otherwise H-terminated Si(110), band of the P-H stretch of PH2 bonded to Si (2 modes per cell) at the reacting site after the step PH3(g) → PH2* + H* (at two bonded surface atoms (bare Si and bare Si)), simulation cell of 1.3 nm² / PBEsol (remark: the product may have lower forms) / bond length averaged over the stretching bonds: 1.437 Å
short-circuited IrAl(110)/wurtzite AlN(0001)/IrAl(110) capacitor, 8 cation planes thick, CsCl-type IrAl strained to fit the film, abrupt single-domain model, at the interface that the polarization points away from / r2SCAN+rVV10 (remark: not checked against measurements; the electrode is strained by up to 5.8%) / surface density of atomic contacts between the film's aluminum and the electrode's aluminum: 4.8 per nm² / closest-contact distance d_min from film-side Al to electrode-side Al: 2.72 Å / ⟨d⟩ of Al(film)–Al(electrode) contacts: 2.78 Å / Al(film)–Ir(electrode) contacts per unit interface area: 7.2 per nm² / minimum distance between Al in the film and Ir in the electrode: 2.78 Å / average Al–Ir contact length (Al in the film, Ir in the electrode): 2.99 Å
4H-SiC, point defect Pt_Si, site 2b, first coordination shell 4 × C, average site–C distance 1.89 Å / G0W0@r2SCAN + r2SCAN relaxation energies (remark: spin-orbit coupling matters here, and is left out; less sure for a partly filled d or f shell; the host's gap may be too narrow; not converged with the cell's size; not checked against measurements) / (2+/+) thermodynamic transition level above the valence band edge: 0.73 eV
technetium–iodine neutral-atom pair in isolation, lowest state found, impact parameter b = 0, vs. E_cm / scalar-relativistic ωB97M-V (remark: not checked against measurements) / r_min(E = 1000 eV): 0.712 Å / r_min(E = 3000 eV): 0.512 Å
Ge–Ge oxidation by H2O2(aq) in the GeF3-GeH3 cluster model of Ge, 1 M etchant, +3 explicit H2O, multi-step oxidation / ωB97M-V/SMD//B3LYP-D4 (remark: this method missed its lab check) / ΔG_PC relative to isolated reactants (T = 25 °C): -369.2 kJ/mol
gas-phase reaction RhF2 → RhF + F / PBE0-D3(BJ) (remark: not checked against measurements; spin-orbit coupling is treated only roughly) / ΔH_diss(298 K) of the bond: 429.4 kJ/mol / ΔS_rxn at 298 K and 1 bar: 128 J/(mol K)
a-SiO2 after densification, one Ar atom, guest in the most stable position of one cell, its centre 2.98 Å from the nearest atom of the empty glass, nearest guest–host pair Ar–O at 3.06 Å / PBE0-D3(BJ) on r2SCAN+rVV10 geometries (remark: not checked against measurements; the glass is a bond-switching model) / solution energy (relative to the free gas, negative if bound): -0.18 eV
gas-phase reaction GaMe2(CF3) → GaMe(CF3) + Me / PBE0-D3(BJ) (remark: not checked against measurements) / ΔH_diss(298 K) of the bond: 311.9 kJ/mol / ΔS_rxn at 298 K and 1 bar: 141 J/(mol K)
bare C54 TiSi2(001) surface, HfCl4 adsorbed on a full inhibitor layer of 3-hexyne (bound by hexyne → C6H9* + H*; 2.6 per nm²), supercell area of 1.57 nm² / r2SCAN+rVV10 (remark: not checked against measurements; the slab has a lower form) / molecular adsorption energy, E(surface + molecule) − E(surface) − E(molecule): -0.45 eV
the reaction H2O* + O* → 2 OH* on Al-terminated γ-TiAl(110) / optB88-vdW//rev-vdW-DF2 (remark: not checked against measurements) / ΔE_r (each adsorbed species calculated separately): 0.08 eV
Co at the Rh/TaN coincidence phase boundary, (111) plane of Rh against the Ta-terminated (0001) plane of WC-type TaN, solute coverage 1 atom per 1.00 nm², 16:13 coincidence cell, 13.9° rotation, TaN strained 1.5% and 1.5% / RPBE (remark: not checked against measurements; an idealized interface, with no sites tried inside the TaN) / min E_seg vs. substitutional solute in bulk Rh (E_seg < 0: segregation favored): -0.04 eV
ZnO, point defect Sb_Zn, charge +2, spin 1/2, about C3v symmetry, nucleus: Zn with 4 O at 1.93 to 2.09 Å, 3.35 Å from the atom with the most spin, mean of 3 alike / HSE06 (remark: this charge is never the stable one; the isotropic part lacks core polarization) / isotropic hyperfine coupling constant of ⁶⁷Zn: 0.87 MHz / ⁶⁷Zn dipolar hyperfine coupling T (A∥ = a_iso + 2T): 0.32 MHz
aqueous species ReO4⁻, tetrahedral configuration, multiplicity 1 / B3LYP-D4/C-PCM with 12 explicit outer waters / mean Re–oxo bond distance: 1.738 Å / mean number of H-bonds donated by the solute to the outer waters: 0.0 / average hydrogen-bond number ⟨N_HB⟩ (donor: outer waters, acceptor: solute): 4.7
amorphous In-Ga-Zn oxide (In:Ga:Zn = 4:1:1), O atom (bonded to 4 In; 3.72 Å from the defect) at interstitial H (charge -1; as H on metal; nearest metals In at 1.8 Å, In at 2.5 Å, In at 2.9 Å, Zn at 3.3 Å and Zn at 3.5 Å) / r2SCAN (remark: not checked against measurements; a learned potential made the glass; usually not the lowest form at this charge; includes a lasting rearrangement of the glass; without the cell's charged background, about 0.2 eV higher per unit of positive charge; with the core hole its sign may differ) / initial-state contribution to the O 1s binding energy shift from the average over O atoms in the defect-free film: -0.06 eV / initial-state contribution to the O 1s binding energy shift, referenced to the same atom with no defect present: 0.25 eV
Cl on S's site with added H near the interface of amorphous HfO2 on monolayer MoS2, at a depth of 1.3 Å in single-layer MoS2 from interface 1 / HSE06+D3(BJ) (remark: one site in one model; not checked against measurements) / H binding energy at fixed charge state q = +1 (free-atom reference, positive = bound): 3.24 eV / binding energy (positive if bound) relative to a free H atom (Fermi level at the VBM of monolayer MoS2): 4.80 eV / binding energy (positive if bound) relative to a free H atom (Fermi level at mid-gap of monolayer MoS2): 3.74 eV
gas-phase dissociation Me2C=CH2⁺ → CH3C(CH)CH3 + H⁺, parent molecule: isobutene / ωB97M-V//ωB97X-D3(BJ) (remark: not checked against measurements) / fragmentation energy at 0 K: 9.32 eV
O2 adsorbed on fluorinated rutile TiO2(110) with 5.2 terminal and 5.2 bridging F per nm², adsorbed as the whole molecule, 0.87 per square nanometre / r2SCAN+rVV10 (remark: the surface is metastable, as it has a lower form) / smallest interatomic distance between non-bonded adsorbate O and surface Ti atoms: 3.78 Å / largest change in oxygen-oxygen bond length on adsorption: 0.000 Å
aqueous conversion of [As(C3H2O4)(OH)4]⁻ (trigonal bipyramidal, singlet, ligand bound by 1 carboxyl O) to [AsO2(C3H3O4)(OH)]⁻ (tetrahedral, singlet, ligand bound by 1 carboxyl O, protonated at carboxyl O), balanced by liquid water; ligand, in any protonation state: malonate / PBE0-D3(BJ)/SMD//B3LYP-D4 with no outer waters (remark: not checked against measurements) / ΔG° at 25 °C: 4.9 kJ/mol
CH3CH(CH3)OH on Rh(111) / RPBE//rev-vdW-DF2 (remark: the same calculation in rev-vdW-DF2 missed its lab check) / chemisorption or physisorption energy (negative if bound): 0.06 eV / E_form (ref. CH4(g), H2O(g), H2(g)): 2.65 eV
Er-doped layered hexagonal AlN (33.3% of cation sites, layers held flat), fully relaxed Al32Er16N48 supercell, one special quasi-random structure / LDA (remark: not checked against measurements) / ΔE relative to wurtzite: 162.1 meV per formula unit
otherwise Cl-covered Si(001)-2×1, reaction CH3* + H* → CH4(g) (recombinative desorption) at the two atoms of one dimer (Ge-CH3 and Ge-H), 2.36 nm² cell / rev-vdW-DF2//r2SCAN+rVV10 (remark: r2SCAN+rVV10 missed its lab check on barriers) / activation energy: 2.20 eV / reverse energy barrier from the product state before desorption: 1.43 eV
isolated W adatom on Ru(0001) whose top layer contains In at a fraction of 1/4 / PBEsol (remark: the added element's arrangement is assumed) / energy change on exchange with a top-layer atom: -1.751 eV
bare W(110), C atom (in C6H5CoO; bonded to H, 2 C and Co; one of 5 alike) of the adsorbed product of the step CoCp(CO)2 → Co(C5H5)(CO)* + CO*, coverage 0.88 per nm² / PBEsol ΔSCF on r2SCAN+rVV10 geometries (remark: not checked against measurements; the product may have lower forms) / core-level C 1s binding-energy shift (relative to C bonded to H, 2 C and Co in gaseous CoCp(CO)2, after adding the adsorbate-free surface's work function): -1.43 eV
cubic InP [F-43m], (110)[1-10] shear loading, all other σ_ij = 0 / r2SCAN / frequency of the softest non-translational phonon mode in a small supercell under 42% shear strain (negative values denote imaginary modes): 0.70 THz